Calculations on an interstitial H atom in ordered Mg0.5Zn0.5Se (P3m1, trigonal) with HSE06 yield a (-/+) defect level above the top of the valence band of 1.73 eV and a (-/+) defect level below the bottom of the conduction band of 1.04 eV.
With r2SCAN with HSE06 band edges, we obtain for a substitutional Cl impurity at the O site in Hf3O3N2 (Cm, monoclinic) (Wyckoff site 2a, x = 0.91, y = 0, z = 0.82) a (0/+) defect level above the top of the valence band of 3.34 eV, a (0/+) defect level below the bottom of the conduction band of 1.21 eV, a (-/0) defect level above the top of the valence band of 3.63 eV and a (-/0) defect level below the bottom of the conduction band of 0.91 eV.
With r2SCAN with HSE06 band edges, we obtain for a substitutional Fe impurity at the Mg site in Mg3MoN4 (Pmn21, orthorhombic) (Wyckoff position 4b at (0.25, 0.33, 0.5)) a (+/2+) defect level above the top of the valence band of 0.34 eV, a (+/2+) defect level below the bottom of the conduction band of 3.91 eV, a (0/+) defect level above the top of the valence band of 2.49 eV, a (0/+) defect level below the bottom of the conduction band of 1.77 eV, a (-/0) defect level above the top of the valence band of 3.75 eV and a (-/0) defect level below the bottom of the conduction band of 0.51 eV.
Calculations on a substitutional O impurity at the N site complexed with a substitutional Fe impurity at the Ga site in hexagonal GaN with r2SCAN yield a (0/+) defect level above the top of the valence band of 1.71 eV.
Calculations on a F-on-O antisite in CsSi(P2O7)F (P21, monoclinic) (Wyckoff site 2a, x = 0.3, y = 0.39, z = 0.41) with HSE06 yield a (-/+) defect level above the top of the valence band of 4.35 eV and a (-/+) defect level below the bottom of the conduction band of 2.91 eV.
With r2SCAN, we obtain for a substitutional Ta impurity at the Zr site complexed with a substitutional Sc impurity at the Zr site in baddeleyite (ZrO2) a (-/0) defect level above the top of the valence band of 4.06 eV.
Calculations on an interstitial O atom complexed with a C-on-Si antisite in 4H-SiC (P63mc, hexagonal) with HSE06 (remark: C_Si–O_i can rearrange into a lower defect; at or just beyond a band edge in HSE06) yield a (2-/0) defect level above the top of the valence band of 3.21 eV and a (2-/0) defect level below the bottom of the conduction band of -0.07 eV.
Calculations on a Si-on-Al antisite in Al2Si2O7 (C2/c, monoclinic) with HSE06 yield a (0/+) defect level above the top of the valence band of 6.31 eV, a (0/+) defect level below the bottom of the conduction band of 0.88 eV, a (-/0) defect level above the top of the valence band of 6.33 eV, a (-/0) defect level below the bottom of the conduction band of 0.86 eV, a (2-/-) defect level above the top of the valence band of 6.48 eV and a (2-/-) defect level below the bottom of the conduction band of 0.71 eV.
With HSE06, we obtain for a substitutional O impurity at the Se site in RuAsSe (P21, monoclinic) (Wyckoff site 2a, x = 0.16, y = 0.37, z = 0.57) a (0/+) defect level above the top of the valence band of 0.21 eV, a (0/+) defect level below the bottom of the conduction band of 1.48 eV, a (-/0) defect level above the top of the valence band of 1.12 eV, a (-/0) defect level below the bottom of the conduction band of 0.57 eV, a (2-/-) defect level above the top of the valence band of 1.30 eV and a (2-/-) defect level below the bottom of the conduction band of 0.39 eV.
Calculations on a Hg self-interstitial in Hg2GeO4 (Fddd, orthorhombic) with HSE06 (remark: further charges may be stable) yield a (0/2+) defect level above the top of the valence band of 2.03 eV and a (0/2+) defect level below the bottom of the conduction band of 0.26 eV.
Calculations on Li on Sr's site in Sr2MgSb2 (Cmc21) (site 4a at 0 0.03 0) with r2SCAN+rVV10 with HSE06 band edges yield a (-/0) defect level above the top of the valence band of 0.05 eV and a (-/0) defect level below the bottom of the conduction band of 1.32 eV.
With HSE06, we obtain for a substitutional C impurity at the O site in rhombohedral SmOF (remark: further charges may be stable; 4f levels left out) a (2+/4+) defect level above the top of the valence band of 2.69 eV, a (2+/4+) defect level below the bottom of the conduction band of 3.55 eV, a (+/2+) defect level above the top of the valence band of 3.13 eV, a (+/2+) defect level below the bottom of the conduction band of 3.11 eV, a (-/+) defect level above the top of the valence band of 3.36 eV and a (-/+) defect level below the bottom of the conduction band of 2.88 eV.
With r2SCAN, we obtain for an interstitial H atom complexed with a substitutional Mg impurity at the Hf site in ordered Hf0.5Zr0.5O2 (Pc, monoclinic) (compositionally ordered alloy) (remark: the host may rearrange around Mg_Hf–H_i(+2); a lower state of Mg_Hf–H_i(+2) may be missing; the host may rearrange around Mg_Hf–H_i(+1)) a (+/2+) defect level above the top of the valence band of -0.12 eV.
With r2SCAN with HSE06 band edges, we obtain for a substitutional Se impurity at the P site in B6P (R-3m, rhombohedral) (remark: further charges may be stable) a (0/+) defect level above the top of the valence band of 2.10 eV and a (0/+) defect level below the bottom of the conduction band of 1.12 eV.
Calculations on an interstitial H atom in RbSb2Po4 (P-1, triclinic) with r2SCAN+rVV10 with HSE06 band edges (remark: further charges may be stable) yield a (-/+) defect level above the top of the valence band of 0.42 eV and a (-/+) defect level below the bottom of the conduction band of 0.08 eV.
With r2SCAN, we obtain for a substitutional C impurity at the O site in hexagonal La2O3 (remark: the host may rearrange around C_O(+2)) a (0/2+) defect level above the top of the valence band of 2.18 eV.
With PBE0, we obtain for a substitutional Ge impurity at the Si site complexed with a substitutional B impurity at the Si site in beta-Si3N4 (remark: some electrons of B_Si–Ge_Si(-3) may be the host's own) a (3-/-) defect level above the top of the valence band of 5.56 eV.
Calculations on an O monovacancy in K4Er3ScO8 (R-3m, rhombohedral) (18h site at (0.16, 0.84, 0.56)) with DD-RSH-CAM (remark: further charges may be stable; 4f levels left out) yield a (+/2+) defect level above the top of the valence band of 3.84 eV, a (+/2+) defect level below the bottom of the conduction band of 3.47 eV, a (0/+) defect level above the top of the valence band of 5.38 eV and a (0/+) defect level below the bottom of the conduction band of 1.93 eV.
Calculations on Sb on Ge's site in Ba2GeTe2Se2 (P21/m) with HSE06 yield a (0/+) defect level above the top of the valence band of 0.64 eV, a (0/+) defect level below the bottom of the conduction band of 0.91 eV, a (-/0) defect level above the top of the valence band of 0.90 eV and a (-/0) defect level below the bottom of the conduction band of 0.65 eV.
Calculations on a substitutional Li impurity at the Zn site in chalcopyrite ZnSnN2 with r2SCAN with HSE06 band edges yield a (-/0) defect level above the top of the valence band of 0.05 eV and a (-/0) defect level below the bottom of the conduction band of 1.12 eV.
With r2SCAN with HSE06 band edges, we obtain for a Sr monovacancy in Sr2Hf3O8 (C2/m, monoclinic) a (2-/-) defect level above the top of the valence band of 1.67 eV and a (2-/-) defect level below the bottom of the conduction band of 4.28 eV.
With DD-RSH-CAM, we obtain for an interstitial H atom in SrSnO3 (Imma, orthorhombic) (remark: The perfect crystal gains by a distortion that a defect or a carrier set off in another calculation, so it is probably unstable at 0 K, and these numbers are for the undistorted form) a (0/+) defect level above the top of the valence band of 4.79 eV and a (0/+) defect level below the bottom of the conduction band of 0.02 eV.
With r2SCAN with HSE06 band edges, we obtain for Li on Mg's site in Mg2GaPN4 (Pmn21) (remark: further charges may be stable) a (-/0) defect level above the top of the valence band of 1.00 eV and a (-/0) defect level below the bottom of the conduction band of 3.05 eV.
With r2SCAN with HSE06 band edges, we obtain for an Y monovacancy in Y3ScO6 (Ia-3, cubic) a (3-/2-) defect level above the top of the valence band of 1.97 eV and a (3-/2-) defect level below the bottom of the conduction band of 3.40 eV.
Calculations on an O monovacancy in Ca4Al2Si2O11 (C2, monoclinic) (Wyckoff site 4c, atomic coordinates 0.22, 0.23, 0.99) with DD-RSH-CAM (remark: further charges may be stable) yield a (+/2+) defect level above the top of the valence band of 4.97 eV, a (+/2+) defect level below the bottom of the conduction band of 3.41 eV, a (0/+) defect level above the top of the valence band of 5.49 eV and a (0/+) defect level below the bottom of the conduction band of 2.89 eV.
Calculations on S on As's site next to interstitial H in zinc-blende GaAs (F-43m) with HSE06 yield a (0/2+) defect level above the top of the valence band of 0.31 eV and a (0/2+) defect level below the bottom of the conduction band of 1.04 eV.
Calculations on a Ge monovacancy complexed with a substitutional Sn impurity at the Ge site in zinc-blende Si0.5Ge0.5 (F-43m, cubic) (compositionally ordered alloy) with HSE06 (remark: Sn_Ge–v_Ge(0) can rearrange into a lower defect; Sn_Ge–v_Ge(-1) can rearrange into a lower defect) yield a (-/0) defect level above the top of the valence band of 0.50 eV and a (-/0) defect level below the bottom of the conduction band of 0.59 eV.
Calculations on O vacancy in K5Na3Mo4O16 (P1) (site 1a at 0.76 0.05 0.67) with DD-RSH-CAM (remark: further charges may be stable) yield a (0/2+) defect level above the top of the valence band of 5.35 eV, a (0/2+) defect level below the bottom of the conduction band of 3.10 eV, a (-/0) defect level above the top of the valence band of 7.64 eV and a (-/0) defect level below the bottom of the conduction band of 0.81 eV.
Calculations on an interstitial H atom in Cd3O2S (Cc, monoclinic) with HSE06 yield a (0/+) defect level above the top of the valence band of 1.13 eV and a (0/+) defect level below the bottom of the conduction band of 0.01 eV.
Calculations on La on Ba's site in BaAgScS3 (Pnma) with r2SCAN with HSE06 band edges yield a (0/+) defect level above the top of the valence band of 1.84 eV and a (0/+) defect level below the bottom of the conduction band of 0.04 eV.
With HSE06, we obtain for F on O's site in SrY2Si3O10 (P-1) (site 2i at 0.03 0.71 0.04) a (-/+) defect level above the top of the valence band of 5.51 eV and a (-/+) defect level below the bottom of the conduction band of 1.30 eV.
Calculations on N on Si's site in CaSiN2 (Pbca) (site 8c at 0.23 0.52 0.81) with HSE06 (remark: further charges may be stable) yield a (-/+) defect level above the top of the valence band of 1.88 eV, a (-/+) defect level below the bottom of the conduction band of 2.87 eV, a (2-/-) defect level above the top of the valence band of 2.48 eV, a (2-/-) defect level below the bottom of the conduction band of 2.26 eV, a (3-/2-) defect level above the top of the valence band of 2.91 eV and a (3-/2-) defect level below the bottom of the conduction band of 1.84 eV.